With r2SCAN, we obtain for tetragonal Fe<sub>2</sub>HfSc (P4/mmm, #123) a reflectance trough wavelength of 470 nm and a reflectance at the dip minimum of 46 %.
Calculations on Sc5ZrIn4 (P4/mmm) with r2SCAN yield a reflectance trough wavelength of 650 nm and a reflectance at the dip minimum of 47 %.
With r2SCAN, we obtain for tetragonal Pt<sub>2</sub>RuCr (P4/mmm, #123) a reflectance trough wavelength of 610 nm and a reflectance at the dip minimum of 61 %.
With r2SCAN, we obtain for tetragonal Al<sub>4</sub>Ag<sub>8</sub>Sc (I4/mmm, #139) a reflectance trough wavelength of 460 nm and a reflectance at the dip minimum of 52 %.
Calculations on cubic InRhSb (F-43m, #216) with r2SCAN yield a reflectance trough wavelength of 670 nm and a reflectance at the dip minimum of 46 %.
Calculations on rhombohedral Ti<sub>2</sub>PS<sub>2</sub> (R-3m, #166) with r2SCAN+rVV10 yield a reflectance trough wavelength of 530 nm and a reflectance at the dip minimum of 35 %.
With r2SCAN, we obtain for tetragonal AuMo<sub>2</sub>Hf<sub>3</sub> (P4/mmm, #123) a reflectance trough wavelength of 500 nm and a reflectance at the dip minimum of 41 %.
With r2SCAN, we obtain for orthorhombic AlGaCuZr (Pmmm, #47) a reflectance trough wavelength of 570 nm and a reflectance at the dip minimum of 44 %.
With r2SCAN, we obtain for TiPdAgIn (F-43m) a reflectance trough wavelength of 580 nm and a reflectance at the dip minimum of 40 %.
Calculations on tetragonal Pt<sub>7</sub>Hf (I4/mmm, #139) with r2SCAN yield a reflectance trough wavelength of 660 nm and a reflectance at the dip minimum of 65 %.
Calculations on NiSi3 (P21/m) with r2SCAN yield a reflectance trough wavelength of 580 nm and a reflectance at the dip minimum of 53 %.
With r2SCAN, we obtain for cubic Ti<sub>3</sub>ZnSr<sub>4</sub>O<sub>12</sub> (Im-3m, #229) a reflectance trough wavelength of 670 nm and a reflectance at the dip minimum of 2 %.
Calculations on monoclinic AuPtY<sub>4</sub>Se<sub>2</sub> (P2/m, #10) with r2SCAN+rVV10 yield a reflectance trough wavelength of 430 nm and a reflectance at the dip minimum of 23 %.
Calculations on tetragonal GaInCu<sub>2</sub>Pd<sub>2</sub>Hf<sub>2</sub> (P-4m2, #115) with r2SCAN yield a reflectance trough wavelength of 420 nm and a reflectance at the dip minimum of 35 %.
With r2SCAN, we obtain for tetragonal Zn<sub>3</sub>ReZr<sub>4</sub> (P4/mmm, #123) a reflectance trough wavelength of 740 nm and a reflectance at the dip minimum of 49 %.
Calculations on rhombohedral ZnRh<sub>4</sub>Hf<sub>2</sub>Sc (R-3m, #166) with r2SCAN yield a reflectance trough wavelength of 450 nm and a reflectance at the dip minimum of 37 %.
With r2SCAN, we obtain for LaCuGeF (P4/nmm) a reflectance trough wavelength of 400 nm and a reflectance at the dip minimum of 36 %.
With r2SCAN, we obtain for rhombohedral SnInRh<sub>3</sub>Se<sub>2</sub> (R-3m, #166) a reflectance trough wavelength of 450 nm and a reflectance at the dip minimum of 40 %.
Calculations on Rh5Ir (Amm2) with r2SCAN yield a reflectance trough wavelength of 460 nm and a reflectance at the dip minimum of 72 %.
Calculations on rhombohedral ZnNi<sub>3</sub>Mg<sub>2</sub> (R-3m, #166) with r2SCAN yield a reflectance trough wavelength of 390 nm and a reflectance at the dip minimum of 42 %.
With r2SCAN, we obtain for tetragonal Ru<sub>2</sub>CoMgC (P4/mmm, #123) a reflectance trough wavelength of 400 nm and a reflectance at the dip minimum of 47 %.
Calculations on orthorhombic ZnIr<sub>2</sub>Sr<sub>2</sub> (Immm, #71) with r2SCAN yield a reflectance trough wavelength of 440 nm and a reflectance at the dip minimum of 42 %.
Calculations on tetragonal Cu<sub>2</sub>TiZr<sub>3</sub> (P4mm, #99) with r2SCAN yield a reflectance trough wavelength of 610 nm and a reflectance at the dip minimum of 57 %.
With r2SCAN, we obtain for orthorhombic Zn<sub>3</sub>Pt<sub>2</sub>RhZrY<sub>2</sub> (Amm2, #38) a reflectance trough wavelength of 480 nm and a reflectance at the dip minimum of 44 %.
Calculations on cubic BiRh<sub>2</sub>Sc (Fm-3m, #225) with r2SCAN yield a reflectance trough wavelength of 390 nm and a reflectance at the dip minimum of 34 %.
With r2SCAN, we obtain for tetragonal SnInCa<sub>2</sub> (P4/mmm, #123) a reflectance trough wavelength of 460 nm and a reflectance at the dip minimum of 44 %.
With r2SCAN+rVV10, we obtain for hexagonal zirconium trichloride (P6<sub>3</sub>/mcm, #193) a reflectance trough wavelength of 450 nm and a reflectance at the dip minimum of 8 %.
Calculations on monoclinic GaCa<sub>2</sub>Si<sub>2</sub> (C2/m, #12) with r2SCAN yield a reflectance trough wavelength of 660 nm and a reflectance at the dip minimum of 36 %.
With r2SCAN, we obtain for orthorhombic CuRu<sub>3</sub>Ti<sub>4</sub> (Pmmm, #47) a reflectance trough wavelength of 660 nm and a reflectance at the dip minimum of 52 %.
With r2SCAN+rVV10, we obtain for tetragonal In<sub>3</sub>Te (I4/mmm, #139) a reflectance trough wavelength of 420 nm and a reflectance at the dip minimum of 66 %.
With r2SCAN, we obtain for rhombohedral Mo<sub>9</sub>Rb<sub>2</sub>S<sub>11</sub> (R-3c, #167) a reflectance trough wavelength of 460 nm and a reflectance at the dip minimum of 35 %.
Calculations on Ca3Sc2HfAs6 (C2/m) with r2SCAN yield a reflectance trough wavelength of 400 nm and a reflectance at the dip minimum of 25 %.